First-principles data

According to r2SCAN, tetragonal Mn3GeTe4 (space group I-42m) (remark: not the ground state) has a calculated density of 4.655 g/cc, a mean distance to the closest neighbouring atom of 2.768 Å, a lattice parameter a of 6.439 Å, a lattice constant c of 12.87 Å and an average of the 4 shortest interatomic distances from the Mn site of 2.754 Å. According to r2SCAN, monoclinic ordered CaCuCrTe0.5S2.5 (space group Pm) has a calculated density of 4.268 g/cc, a mean distance to the closest neighbouring atom of 2.469 Å, a lattice parameter a of 7.849 Å, a unit-cell edge length b of 3.739 Å, a lattice constant c of 8.218 Å and a conventional unit cell angle β of 104.9 °. According to PBEsol, monoclinic SrWF6 (space group C2/m) has a calculated density of 5.539 g/cc, a mean distance to the closest neighbouring atom of 2.027 Å, a unit-cell edge length b of 6.357 Å, a lattice constant c of 5.684 Å, a conventional unit cell angle β of 110.5 ° and a min. NN distance for W of 1.927 Å. At the PBEsol level, orthorhombic GdScCu4 (space group Pmma) shows a calculated density of 7.801 g/cc and a mean distance to the closest neighbouring atom of 2.538 Å. According to r2SCAN, HfTiZr4In4 (space group P4/m) has a calculated density of 7.723 g/cc, a mean distance to the closest neighbouring atom of 2.864 Å, a lattice parameter a of 7.581 Å and an average of the 9 shortest interatomic distances from the In site of 2.964 Å. According to rev-vdW-DF2, orthorhombic Cu2InNiF8 (space group Cmmm) has a calculated density of 4.899 g/cc, a mean distance to the closest neighbouring atom of 2.048 Å, a lattice parameter a of 6.717 Å, a unit-cell edge length b of 7.157 Å, a lattice constant c of 6.382 Å and an average of the 6 shortest interatomic distances from the Cu site of 2.121 Å. According to PBEsol, NaBi2 (space group Fd-3m) has a calculated density of 7.392 g/cc, a mean distance to the closest neighbouring atom of 3.460 Å, a lattice parameter a of 9.254 Å and an average of the 16 shortest interatomic distances from the Na site of 3.879 Å. According to r2SCAN, Nb4Co3Ni3Cu2 (space group Pm) has a calculated density of 9.238 g/cc, a mean distance to the closest neighbouring atom of 2.477 Å, a lattice parameter a of 4.779 Å, a unit-cell edge length b of 7.675 Å, a lattice constant c of 4.803 Å and a conventional unit cell angle β of 119.7 °. At the HSE06 level, hexagonal GaBr2I (space group P63/mmc) shows a calculated density of 3.399 g/cc, a mean distance to the closest neighbouring atom of 2.823 Å, a lattice parameter a of 4.903 Å, a lattice constant c of 16.73 Å and an average of the 6 shortest interatomic distances from the Ga site of 3.196 Å. At the PBEsol level, tetragonal NaTl2TaSe4 (space group I-42m) shows a calculated density of 6.869 g/cc, a mean distance to the closest neighbouring atom of 2.677 Å, a lattice parameter a of 7.893 Å, a lattice constant c of 7.207 Å and an average of the 14 shortest interatomic distances from the Na site of 3.597 Å. At the rVV10 level, monoclinic C28Cl14O6 (space group P21/c) shows a calculated density of 2.028 g/cc, a mean distance to the closest neighbouring atom of 1.465 Å, a lattice parameter a of 7.202 Å, a unit-cell edge length b of 9.332 Å, a lattice constant c of 23.10 Å and a conventional unit cell angle β of 101.6 °. At the r2SCAN level, tetragonal ordered Si0.1Ge0.9 (space group I-4m2) shows a calculated density of 5.029 g/cc, a mean distance to the closest neighbouring atom of 2.441 Å, a lattice parameter a of 3.996 Å, a lattice constant c of 28.20 Å and an average of the 4 shortest interatomic distances from the Si site of 2.417 Å. At the r2SCAN level, orthorhombic Sn4PbSi3 (space group Amm2) shows a calculated density of 5.379 g/cc, a mean distance to the closest neighbouring atom of 2.593 Å, a lattice parameter a of 4.367 Å, a unit-cell edge length b of 8.664 Å, a lattice constant c of 12.50 Å and an average of the 4 shortest interatomic distances from the Pb site of 2.794 Å. At the rVV10 level, monoclinic SiSe (space group C2/m) shows a calculated density of 3.367 g/cc, a mean distance to the closest neighbouring atom of 2.345 Å, a lattice parameter a of 4.809 Å, a unit-cell edge length b of 12.23 Å, a lattice constant c of 4.005 Å and a conventional unit cell angle β of 116.3 °. According to r2SCAN+D3(BJ), monoclinic C18H10Se2 (space group P21/c) has a calculated density of 1.987 g/cc, a mean distance to the closest neighbouring atom of 1.219 Å, a lattice parameter a of 9.107 Å, a unit-cell edge length b of 6.077 Å, a lattice constant c of 13.40 Å and a conventional unit cell angle β of 120.0 °. According to PBEsol, orthorhombic Mn3P4 (space group Immm) has a calculated density of 5.530 g/cc, a mean distance to the closest neighbouring atom of 2.362 Å, a lattice parameter a of 2.729 Å, a unit-cell edge length b of 3.623 Å, a lattice constant c of 17.54 Å and a mean distance between the P site and its first-shell neighbors of 2.371 Å.